Crystal  Space group  Case  Functional  Remark  Result
monoclinic HfO2  P21/c  Nb on Hf's site next to interstitial H, net spin 1 μB at charge -1 and 2 μB at charge -2, in a metastable form at charge -1  HSE06  the pair isn't bound at some charges; such values missed their lab check  relaxation energy in charge state -1, from the equilibrium geometry of charge state -2 0.97 eV; HR factor, q = -1, starting at the q = -2 geometry 18; energy of the effective phonon mode at charge -1, 1D configuration coordinate for the -1/-2 transition 48 meV; relaxation energy in charge state -2, from the equilibrium geometry of charge state -1 0.96 eV; HR factor, q = -2, starting at the q = -1 geometry 18; energy of the effective phonon mode at charge -2, 1D configuration coordinate for the -1/-2 transition 46 meV
zinc-blende GaAs  F-43m  Ta on Ga's site, net spin 1 μB at charge +1 and 2 μB at charge 0  HSE06  such values missed their lab check  relaxation energy in charge state +1, from the equilibrium geometry of charge state 0 0.09 eV; HR factor, q = +1, starting at the q = 0 geometry 4.4; energy of the effective phonon mode at charge +1, 1D configuration coordinate for the +1/0 transition 20 meV; relaxation energy in charge state 0, from the equilibrium geometry of charge state +1 0.09 eV; HR factor, q = 0, starting at the q = +1 geometry 4.3; energy of the effective phonon mode at charge 0, 1D configuration coordinate for the +1/0 transition 20 meV
ZrSiO4  I41/amd  Si vacancy, spin-polarized, total moment 2 μB at charge state 0 and 1 μB at charge state -1  DD-r2SCAN  the same atoms are lower as another defect; such values missed their lab check  relaxation energy in charge state 0, from the equilibrium geometry of charge state -1 1.44 eV; HR factor, q = 0, starting at the q = -1 geometry 35; energy of the effective phonon mode at charge 0, 1D configuration coordinate for the 0/-1 transition 36 meV; relaxation energy in charge state -1, from the equilibrium geometry of charge state 0 1.67 eV; HR factor, q = -1, starting at the q = 0 geometry 34; energy of the effective phonon mode at charge -1, 1D configuration coordinate for the 0/-1 transition 44 meV
4H-SiC  -  Si-on-C antisite complexed with a F interstitial, at the k site of the C sublattice, magnetization 1 μB (charge state +2) and 0 μB (charge state +1), metastable geometry in charge state +1  HSE06  one charge is never the lowest (negative U); such values missed their lab check  relaxation energy in charge state +2, from the equilibrium geometry of charge state +1 0.54 eV; HR factor, q = +2, starting at the q = +1 geometry 14; energy of the effective phonon mode at charge +2, 1D configuration coordinate for the +2/+1 transition 35 meV; relaxation energy in charge state +1, from the equilibrium geometry of charge state +2 0.80 eV; HR factor, q = +1, starting at the q = +2 geometry 16; energy of the effective phonon mode at charge +1, 1D configuration coordinate for the +2/+1 transition 45 meV
wurtzite AlN  -  Be replacing Al complexed with the N vacancy, spin-polarized, total moment 1 μB at charge state +1 and 0 μB at charge state 0  HSE06  such values missed their lab check  relaxation energy in charge state +1, from the equilibrium geometry of charge state 0 1.09 eV; HR factor, q = +1, starting at the q = 0 geometry 28; energy of the effective phonon mode at charge +1, 1D configuration coordinate for the +1/0 transition 35 meV; relaxation energy in charge state 0, from the equilibrium geometry of charge state +1 1.21 eV; HR factor, q = 0, starting at the q = +1 geometry 25; energy of the effective phonon mode at charge 0, 1D configuration coordinate for the +1/0 transition 43 meV
alpha-quartz SiO2  -  P replacing Si complexed with a H interstitial, spin-polarized, total moment 0 μB at charge state 0 and 1 μB at charge state -1  r2SCAN  one charge is never the lowest (negative U); such values missed their lab check  relaxation energy in charge state 0, from the equilibrium geometry of charge state -1 2.28 eV
zinc-blende InP  F-43m  In-on-P antisite, spin-polarized, total moment 0 μB at charge state +4 and 1 μB at charge state +3  r2SCAN  one charge is never the lowest (negative U); one charge would lose its carrier to a band; from an extrapolated curve; such values missed their lab check  relaxation energy in charge state +4, from the equilibrium geometry of charge state +3 0.56 eV
β-Si3N4  P63/m  B replacing Si complexed with a Si-on-N antisite, N site with Si coordination number 3 and average bond distance 1.73 Å, supercell moment 1 μB for charge -1, 0 μB for charge -2, metastable atomic arrangement for charge -2  r2SCAN  one charge is never the lowest (negative U); the same atoms are lower as another defect; such values missed their lab check  relaxation energy in charge state -1, from the equilibrium geometry of charge state -2 0.70 eV; HR factor, q = -1, starting at the q = -2 geometry 9.2; energy of the effective phonon mode at charge -1, 1D configuration coordinate for the -1/-2 transition 65 meV; relaxation energy in charge state -2, from the equilibrium geometry of charge state -1 0.69 eV; HR factor, q = -2, starting at the q = -1 geometry 9.1; energy of the effective phonon mode at charge -2, 1D configuration coordinate for the -1/-2 transition 65 meV
diamond (C)  -  substitutional S complexed with a H interstitial, spin-polarized, total moment 1 μB at charge state 0 and 0 μB at charge state -1  r2SCAN  one charge would lose its carrier to a band; such values missed their lab check  relaxation energy in charge state 0, from the equilibrium geometry of charge state -1 0.21 eV; HR factor, q = 0, starting at the q = -1 geometry 3.3; energy of the effective phonon mode at charge 0, 1D configuration coordinate for the 0/-1 transition 63 meV; relaxation energy in charge state -1, from the equilibrium geometry of charge state 0 0.14 eV; HR factor, q = -1, starting at the q = 0 geometry 2.5; energy of the effective phonon mode at charge -1, 1D configuration coordinate for the 0/-1 transition 56 meV
bixbyite In2O3  -  Hg replacing In, 6-coordinate In site, mean In–O bond length 2.19 Å, spin-only moments 0 μB (charge +1) and 1 μB (charge 0)  r2SCAN  such values missed their lab check  relaxation energy in charge state +1, from the equilibrium geometry of charge state 0 0.55 eV; HR factor, q = +1, starting at the q = 0 geometry 13; energy of the effective phonon mode at charge +1, 1D configuration coordinate for the +1/0 transition 33 meV; relaxation energy in charge state 0, from the equilibrium geometry of charge state +1 0.78 eV; HR factor, q = 0, starting at the q = +1 geometry 19; energy of the effective phonon mode at charge 0, 1D configuration coordinate for the +1/0 transition 35 meV
argutite (GeO2)  -  Os replacing Ge, spin-polarized, total moment 3 μB at charge state +1 and 2 μB at charge state 0  HSE06  the spin is unsure; such values missed their lab check  relaxation energy in charge state +1, from the equilibrium geometry of charge state 0 0.71 eV; HR factor, q = +1, starting at the q = 0 geometry 10; energy of the effective phonon mode at charge +1, 1D configuration coordinate for the +1/0 transition 59 meV; relaxation energy in charge state 0, from the equilibrium geometry of charge state +1 0.72 eV; HR factor, q = 0, starting at the q = +1 geometry 10; energy of the effective phonon mode at charge 0, 1D configuration coordinate for the +1/0 transition 60 meV
wurtzite GaN  P63mc  F replacing N complexed with Ge replacing Ga, spin-polarized, total moment 0 μB at charge state +3 and 1 μB at charge state +2  DD-r2SCAN  one charge is never the lowest (negative U); the pair isn't bound at some charges; from an extrapolated curve; such values missed their lab check  relaxation energy in charge state +2, from the equilibrium geometry of charge state +3 1.93 eV